DFT results

Compound & Space group & Functional & Remark & Highest zone-center phonon [cm⁻¹] \\
\hline
Ba$_2$Sr$_2$P$_2$O & I4/mmm, #139 & SevenNet-l3i5 (machine-learned potential) & without LO-TO splitting & 325 \\
HfNiGe2 & P4/nmm & DFT-PBEsol & without LO-TO splitting & 267 \\
GdCuO$_3$ & Pnma, #62 & MACE-MPA-0 (machine-learned potential) & without LO-TO splitting & 579 \\
Pt3AuZn2 & P4/mmm & PET-MAD-S 1.6 (machine-learned potential) & without LO-TO splitting & 223 \\
MoCoNi$_2$Si$_5$ & I$\bar{4}$m2, #119 & PET-OMat-S (machine-learned potential) & without LO-TO splitting & 393 \\
Mg$_2$BiN & R$\bar{3}$m, #166 & DFT-PBEsol & without LO-TO splitting & 456 \\
Y$_3$PTe$_2$ & P$\bar{3}$m1, #164 & DFT-PBEsol & without LO-TO splitting & 303 \\
Fe4Co3Pd & I41/amd & PET-OMat-S (machine-learned potential) & without LO-TO splitting & 270 \\